Simulation summary

Crystal & Space group & System & Functional & Remark & Result \\
\hline
dissociation of adsorbed SiF$_3$N(CH$_3$)$_2$ into adsorbed N(CH$_3$)$_2$ and SiF$_3$ on the Si-terminated NiSi$_2$(111) surface & - & - & RPBE//rev-vdW-DF2 & the reactant is unbound in this method, so this means little & activation barrier relative to the adsorbed reactant 1.14 eV \\
hexagonal lanthanum(III) oxide & P$\bar{3}$m1, no. 164 & $\mathrm{Y_{La}}$, net spin 0 μB at charge 0 and 1 μB at charge -1 & HISS & such values missed their lab check & optical ionization energy (vertical) for electron detrapping from charge -1 1.22 eV \\
gaseous TiBr & - & - & r2SCAN-D4//PBE0-D3(BJ) & - & spin-state splitting E$_{BS}$-doublet − E$_{quartet}$ 56.4 kJ/mol \\
Cu adsorbed on free-standing monolayer 1T-SnS$_2$ & - & - & r2SCAN+rVV10+SOC & depends on the cell's size; such values missed their lab check & (−/0) level relative to the valence band maximum 2.01 eV; (−/0) level's depth below the conduction band minimum -0.06 eV; defect level ε(0/-1) with respect to the vacuum level -5.10 eV \\
amorphous InGaZnO4 with 6.9 OH per nm² & - & reaction O-H* + O-AlMe(OiPr)* → (O)2Al(OiPr)* + CH4 (later ligand exchange; following O-H* + AlMe2(OiPr) → O-AlMe(OiPr)* + CH4; the grafted Al is bonded to two O of the surface), 1.16 nm² cell & transition-state theory on RPBE//r2SCAN+rVV10 & r2SCAN+rVV10 missed its lab check on barriers; one patch of a glass that a learned potential made & log10[k(100 °C)/s⁻¹] -14.1; log10[k(200 °C)/s⁻¹] -8.5; log10[k(300 °C)/s⁻¹] -4.8; log10[k(400 °C)/s⁻¹] -2.3 \\
Si(110) with one H on every top Si atom after H→Br exchange of 4.8 per nm² & - & removal of one surface atom as SiBr(g), 1.25 nm² cell & RPBE//r2SCAN+rVV10 & not checked against measurements; an upper bound & E$_{removal}$ (easiest site found, any ligands from the surface) 4.03 eV \\
amorphous GaZnO_x (Ga/Zn = 1/1) & - & O atom (neighbours Ga at 1.90 Å (which has 4 O), Ga at 1.91 Å (4 O), Ga at 1.94 Å (3 O); 5.8 Å from the defect) at an O vacancy holding one H (charge 0; as H on metal; the missing O was bonded to 1 Ga and 3 Zn; nearest metals Zn at 2.0 Å, Zn at 2.0 Å, Ga at 2.0 Å, Zn at 2.1 Å and Zn at 3.6 Å) & LAK on r2SCAN geometries & not checked against measurements; a learned potential made the glass; this form is never the stable one in HSE06 & oxygen-17 isotropic hyperfine coupling (HFC) -75.4 MHz; smallest-magnitude ¹⁷O A-tensor principal component -67.7 MHz; ¹⁷O hyperfine principal value (intermediate in magnitude) -67.8 MHz; ¹⁷O hyperfine coupling A$_{zz}$ (largest-magnitude principal value) -90.7 MHz \\
(La, Sc) co-substituted perovskite SrTiO$_3$ (4 La on Sr sites and 4 Sc on Ti sites per 8 formula units) & - & one quasi-random cell, stress-free, space group P1 & GGA-PBEsol & not checked against measurements & lowest optical phonon frequency at q = 0 (40-atom cell, no non-analytic correction) 64 cm⁻¹; ω$_{max}$(Γ) (optical modes, 40-atom cell, no LO-TO splitting) 752 cm⁻¹ \\